Computed values

r2SCAN+rVV10 run on monolayer MoS2, after adsorbing 2.9 O per nm², 1.40 nm² cell (remark: from a provisional projection; this coverage is unstable against its neighbours, or a lower structure was missed) finished: avg. ICOHP (S–Mo back bonds, intact), before modification, surface S binding 1 added O = -3.46 eV, mean ICOHP of the intact S–Mo back bonds after modification, for surface S bonded to 1 added O = -3.53 eV
vdW-DF2 run on SiMe3(OH) adsorbed on Ru(0001), with a quarter layer of O in hcp hollows (2×2), coverage 0.99 per nm², intact finished: shortest O_ads–Ru_surf bond distance = 2.35 angstrom
transition-state theory on optB88-vdW//r2SCAN+rVV10 run on a-Ta2O5 with a surface OH coverage of 4.7 per nm², reaction Ru(tmm)(CO)3 → Ru(tmm)(CO)2* + CO (Ru(tmm)(CO)3 = tricarbonyl(trimethylenemethane)ruthenium) at a full inhibitor layer of acetylacetone (enol) (bound by Hacac + OH* → C5H7O2* + H2O; 3.1 per nm²), cell footprint 1.27 nm², gas pressure set to 10 Pa (remark: not checked against measurements; an unconfirmed saddle; one patch of a glass that a learned potential made; the slab has a lower form; with estimated vibrations) finished: Arrhenius activation energy for reaction from the adsorbed state (250 °C) = 1.89 eV, log10 of the first-order rate constant for reaction of the adsorbed species, in s⁻¹, at 250 °C = -5.4, log10(k_−1/s⁻¹) for the reverse step at 250 °C = 8.7, log10 γ (γ = reaction probability per collision) at 250 °C = -15.5
DD-PBE0 on HSE06 geometries run on zinc oxide (ZnO), Cu dopant on a Zn site paired with a N dopant on an O site, charge 0, spin 1, about C1 symmetry, nucleus: O with 4 Zn at 1.98 to 1.99 Å, 3.75 Å from the atom with the most spin finished: isotropic part of the ¹⁷O hyperfine tensor = -3.75 MHz, ¹⁷O dipolar hyperfine coupling T (A∥ = a_iso + 2T) = -2.73 MHz, ¹⁷O nuclear quadrupole coupling e²Qq/h = -0.49 MHz, spin-up minus spin-down electron count in the atom's Voronoi cell = 0.029 electrons
r2SCAN+rVV10 run on hexagonal SrHfO3 with 4H stacking, fully relaxed (remark: not checked against measurements; the 4H hexagonal cell's phonons weren't tested) finished: energy relative to perovskite = 739.7 meV per formula unit
HSE run on silicon (Si), S substitutional paired with the Cl interstitial, M_tot = 0 μ_B at q = +1, M_tot = 1 μ_B at q = 0 (remark: it has rearranged away from the named sites) finished: mass-weighted atomic displacement between the relaxed +1 and 0 charge states = 6.85 amu^½ Å, maximum atomic displacement between charge states +1 and 0 = 0.77 angstrom
r²SCAN run on AlN with 16.7% cation-site La doping in the layered-hexagonal (h-BN-type) phase, layers held planar, epitaxially strained to the (0001) plane of the wurtzite phase at +3% biaxial strain, single Al40La8N48 SQS (remark: the same calculation in HSE06 missed its lab check) finished: calculated E_gap (counting any defect levels) = 2.5 eV
harmonic transition-state theory on optB88-vdW//rev-vdW-DF2 run on Ir(111) surface reaction step IrCl3(s) + Si(CH3)3(s) → IrCl2(s) + SiCl(CH3)3(s), with (s) denoting an adsorbed surface species (remark: the same calculation in rev-vdW-DF2 missed its lab check on barriers; a bond is so stretched that an adsorbate may be little more than its pieces) finished: log10 of the reverse rate constant in s⁻¹ at 300 °C, per site at unit coverages = 2.0
ωB97M-V//ωB97X-D3(BJ) run on gas-phase dissociation ZrPhCl3⁺ → ZrCl3⁺ + Ph (remark: not checked against measurements) finished: E_diss at 0 K = 2.39 eV
r2SCAN+rVV10 run on α-arsenic telluride, O dopant on a Te site, Wyckoff position 4i, 3-fold coordinated by As, average bond length 2.82 Å finished: d_min(O–As), q = 0 = 1.71 angstrom, displacement of O from the lattice site in charge state 0 = 0.83 angstrom, d_min(O–As), q = -2 = 1.70 angstrom, displacement of O from the lattice site in charge state -2 = 0.63 angstrom
RPBE-D3//r2SCAN+rVV10 run on AlCl3 adsorbed on hydroxylated rutile SnO2(110), with 4.7 terminal OH and 4.7 bridging OH per nm², coverage 0.78 per nm², intact (remark: not checked against measurements; depends on the slab's thickness; counts from the monomer, though the vapour can be largely dimers; a bond of the surface opens) finished: adsorption energy E_ads (negative = exothermic) = -1.77 eV
transition-state theory on ωB97M-V//r2SCAN+rVV10 run on a-HfO2 with a surface OH coverage of 6.7 per nm², reaction [C4H9S]* + HfCp(NMe2)3 → NMe2* + [C4H9S]Hf(C5H5)(NMe2)2 (HfCp(NMe2)3 = (cyclopentadienyl)tris(dimethylamido)hafnium) at a full inhibitor layer of butanethiol (bound by BuSH + OH* → C4H9S* + H2O; 3.3 per nm²), cell footprint 1.19 nm², gas pressure set to 10 Pa (remark: not checked against measurements; from a constrained structure, not a true saddle; one patch of a glass that a learned potential made; with estimated vibrations) finished: log10 of the net rate per site in s⁻¹ at 150 °C, for this reaction in the absence of competing ones = -6.9, log10 of the net rate per site in s⁻¹ at 250 °C, for this reaction in the absence of competing ones = -6.3, log10 of the net rate per site in s⁻¹ at 350 °C, for this reaction in the absence of competing ones = -5.8
HSE06 on r2SCAN+rVV10 geometries run on layered hexagonal (held flat) AlN with compensating vacancies on 2.08% of the cation sites and compensating vacancies on 2.08% of the N sites, fully relaxed Al47N47 supercell (remark: not checked against measurements) finished: VBM position with the wurtzite VBM as zero, anion-aligned = -0.02 eV, CBM offset from the wurtzite phase with alignment at the anions = 0.20 eV
r2SCAN+rVV10 run on one Li atom on free-standing pristine graphene, at 6% biaxial tension, adsorbed state, relaxed (remark: this method missed its lab check) finished: out-of-plane distance from the center plane of the sheet = 1.70 angstrom
r2SCAN+rVV10 run on OH adsorbed on the bare (111) facet of Cu, molecular adsorption, coverage 1.14 nm⁻² finished: shortest O_ads–Cu_surf bond distance = 2.00 angstrom, largest change in O-H bond length on adsorption = -0.011 angstrom
PBE0-D3(BJ)//ωB97X-D3(BJ) run on gas-phase dissociative electron attachment e⁻ + Zr(NEtMe) → Zr + NEtMe⁻ (remark: not checked against measurements; a ground state's spin is unsure; an atom's spin-orbit lowering may be too small) finished: 0 K thermochemical threshold energy = 2.98 eV